In$_{0.5625}$Ga$_{0.4375}$As–In$_{0.8125}$Ga$_{0.1875}$As$_{0.5}$P$_{0.5}$ heterointerface grown on InP(001)
functional: HSE06+SOC
conduction band offset (In$_{0.8125}$Ga$_{0.1875}$As$_{0.5}$P$_{0.5}$ relative to In$_{0.5625}$Ga$_{0.4375}$As): 0.145 eV
valence band offset (In$_{0.5625}$Ga$_{0.4375}$As relative to In$_{0.8125}$Ga$_{0.1875}$As$_{0.5}$P$_{0.5}$): 0.192 eV
calculated band gap of In$_{0.5625}$Ga$_{0.4375}$As: 0.601 eV
calculated band gap of In$_{0.8125}$Ga$_{0.1875}$As$_{0.5}$P$_{0.5}$: 0.938 eV

I-42m Ag2ZnSnS4(110) on I4/mcm SrS2(100)
functional: r²SCAN+rVV10
work of separation: 0.746 J/m^2
shortest film–substrate distance: 2.42 Å
interfacial dipole shift: 0.663 eV

I41/amd BaCu2O2(100) on Cmc21 Si2N2O(100)
functional: r²SCAN+rVV10 with HSE06 band edges
valence band offset (BaCu$_2$O$_2$ relative to Si$_2$N$_2$O): 2.80 eV
conduction band offset (BaCu$_2$O$_2$ relative to Si$_2$N$_2$O): -1.27 eV

Pt2Si on AlGaAs2(110)
functional: r2SCAN
interface energy: 0.622 J/m^2

TiAl$_3$(001) grown on SrGa$_4$O$_7$(110), coincidence cell 2
functional: r²SCAN+rVV10
shortest film–substrate distance: 1.86 Å
interfacial dipole shift: 1.14 eV

LaTe(100) grown on HfRu(100), coincidence cell 2
functional: r²SCAN+rVV10
work of separation: 2.66 J/m^2
shortest film–substrate distance: 2.34 Å
Φ(LaTe) − Φ(HfRu): -1.12 eV

Au(001) on top of BaF$_2$(110)
functional: r²SCAN+rVV10
remark: this method failed a lab check: a work of adhesion's change between two substrates
work of separation: 0.380 J/m^2
work of adhesion (capped at twice the metal surface energy): 0.385 J/m^2
wetting angle: 136 deg

bilayer with YOBr on top of In2Se3-oct
functional: HSE06 with r²SCAN's spin-orbit shift
calculated band gap of In$_2$Se$_3$-oct: 1.50 eV
calculated band gap of YOBr: 5.89 eV

F-43m ZnSe(110) on Fm-3m SrF2(110)
functional: r²SCAN+rVV10
work of separation: 0.700 J/m^2
shortest film–substrate distance: 2.06 Å
interfacial dipole shift: 1.91 eV

TiPtGe(110) on top of CuGaS$_2$(110)
functional: r²SCAN+rVV10 with HSE06 band edges
valence band offset (TiPtGe relative to CuGaS$_2$): 0.480 eV
conduction band offset (TiPtGe relative to CuGaS$_2$): -0.199 eV

Ni$_3$Sn$_4$(20$\bar{1}$) grown on ScAl$_3$C$_3$(0001)
functional: r²SCAN+rVV10
remark: this method failed a lab check: work of separation
work of separation: 1.77 J/m^2

R-3 BiI3(0001) on P63/mmc MoTe2(0001)
functional: r²SCAN+rVV10
work of separation: 0.228 J/m^2
shortest film–substrate distance: 3.86 Å
interfacial dipole shift: -0.0137 eV

Si0.21875Ge0.78125/Si0.4375Ge0.5625 on Ge(001)
functional: HSE06+SOC
conduction band offset (Si$_{0.4375}$Ge$_{0.5625}$ relative to Si$_{0.21875}$Ge$_{0.78125}$): -0.237 eV
valence band offset (Si$_{0.21875}$Ge$_{0.78125}$ relative to Si$_{0.4375}$Ge$_{0.5625}$): 0.123 eV
calculated band gap of Si$_{0.21875}$Ge$_{0.78125}$: 0.813 eV
calculated band gap of Si$_{0.4375}$Ge$_{0.5625}$: 0.699 eV

ScF$_3$(110) on top of Si(100), coincidence cell 4
functional: r²SCAN+rVV10 with HSE06 band edges
valence band offset (ScF$_3$ relative to Si): -6.40 eV
conduction band offset (ScF$_3$ relative to Si): 1.28 eV

Sn3Ti on amorphous Al2O3
functional: r2SCAN
remark: a learned potential made the glass; this method failed a lab check: effective work function on HfO₂
effective work function: 4.15 eV

Pm-3m ZrIr3(111) on P63/mmc Ru(10-11), fit 2
functional: r²SCAN+rVV10
work of separation: 5.70 J/m^2
shortest film–substrate distance: 2.53 Å
Φ(ZrIr$_3$) − Φ(Ru): -0.218 eV